Simulation summary

Formula; Symmetry; Method; Remark; Result
cubic Pt₃PdHf₄Ge₄; P-43m; HSE06; -; lowest optical phonon at the zone centre (negative if imaginary) 99.90 cm⁻¹
trigonal Mn₂YbSb₂; P-3m1; PBEsol; doubtful; density of states within about 0.2 eV of the Fermi level 0.999 states/eV per atom